Simulation summary

We ran r2SCAN molecular dynamics on the recoil ejection of HfCl from the surface of chlorinated m-HfO₂(-111) with 2.3 on-top Cl and 6.9 bridge-site Cl per nm² (one trajectory at a recoil energy of 15.58 eV, collective outward-normal kick to HfCl including bridging ligands, 6 Hf-O, 1 Hf-Cl and 1 Cl-Hf surface bonds, Hf 2.88 Å below the highest atom, 1.31 nm² cell, 0 K, departing species defined as the kicked atoms and any ligands hanging on them, excluding any that split off) (remark: may be off, as the trajectory didn't conserve energy well) and found that its normal-component kinetic energy of the leaving fragment at 15.01 fs is 13.78 eV, its normal-component kinetic energy of the leaving fragment at 30.64 fs is 11.14 eV, its normal-component kinetic energy of the leaving fragment at 47.69 fs is 8.70 eV, its normal-component kinetic energy of the leaving fragment at 65.69 fs is 6.98 eV, its normal-component kinetic energy of the leaving fragment at 86.69 fs is 5.69 eV and its normal-component kinetic energy of the leaving fragment at 107.69 fs is 4.40 eV.